Calculated properties

Calculations on KAu2P (space group I-42d) (+0.75% biaxial strain in the (001) plane) with DFT-r2SCAN yield a hole conductivity effective mass (directional harmonic mean) of 0.346 m_0, a strain energy of 0.208 meV per atom and a mean in-plane stress (negative in compression) of 0.169 GPa. As measured, unstrained Si (diamond, Fd-3m) has a hole mass of 0.52 m_e (300 K). With vdW-DF3-opt1, we obtain for hexagonal diamond Si (+1.5% shear strain between [11-20] and [0001]) a hole conductivity effective mass (directional harmonic mean) of 0.262 m_0, a strain energy of 0.674 meV per atom and a shear stress τ of 0.714 GPa. With DFT-PBEsol, we obtain for cubic Fr₂NiF₆ (space group Fm-3m) (-0.75% biaxial strain in the (001) plane) a hole conductivity effective mass (directional harmonic mean) of 2.927 m_0, a strain energy of 0.492 meV per atom and a mean in-plane stress (negative in compression) of -0.240 GPa. Calculations on C2F6Hg2O6S2 (space group P-1) with r2SCAN+D3(BJ) (remark: doubtful) yield a hole conductivity effective mass (directional harmonic mean) of 4.655 m_0. Calculations on Mg6S2SeTe3 (space group P3m1) with DFT-r2SCAN yield a hole conductivity effective mass (directional harmonic mean) of 0.554 m_0. With rVV10, we obtain for orthorhombic Cl (space group Pbca) (remark: doubtful: it relaxed to a cell whose proportions differ from the given one's by over 8%) a hole conductivity effective mass (directional harmonic mean) of 2.025 m_0. With WC, we obtain for MgBe3Se4 (space group P-43m) a hole conductivity effective mass (directional harmonic mean) of 0.427 m_0. With HSE06+D3, we obtain for triclinic C₃₄H₅₄S₂ (space group P-1) (remark: doubtful) a hole conductivity effective mass (directional harmonic mean) of 3.396 m_0. With DFT-PBEsol, we obtain for tetragonal KMg₄PAs₂ (space group P4/mmm) (at 1 GPa) a hole conductivity effective mass (directional harmonic mean) of 0.550 m_0. With rVV10, we obtain for C3I3N3 (space group R-3c) (at 3 GPa) a hole conductivity effective mass (directional harmonic mean) of 1.556 m_0. With DFT-r2SCAN, we obtain for orthorhombic IrAsTe (space group Pmn2₁) (remark: doubtful: the gap is so narrow that the bands may be inverted) a hole conductivity effective mass (directional harmonic mean) of 0.268 m_0. Calculations on cubic CuAlC₄N₄ (space group P-43m) with DFT-HSE06 (remark: doubtful) yield a hole conductivity effective mass (directional harmonic mean) of 5.947 m_0. Calculations on C10H24Cu2N4O8 (space group P-1) (at 4 GPa) with MVS (remark: not the ground state; doubtful) yield a hole conductivity effective mass (directional harmonic mean) of 2.886 m_0. Calculations on InGaP2 (space group P3m1) with DFT-PBEsol yield a hole conductivity effective mass (directional harmonic mean) of 0.191 m_0. With DFT (LDA), we obtain for monoclinic AgGaSe₂O₈ (space group C2/m) (+2.4% uniaxial strain along [001]) (remark: doubtful) a hole conductivity effective mass (directional harmonic mean) of 3.247 m_0. With MVS, we obtain for tetragonal ordered MgTiIrIn₀.₅Al₀.₅ (space group P-4m2) (+1% biaxial strain in the (001) plane) a hole conductivity effective mass (directional harmonic mean) of 0.685 m_0 and a median of the energy distribution of optical transitions of 2.784 eV.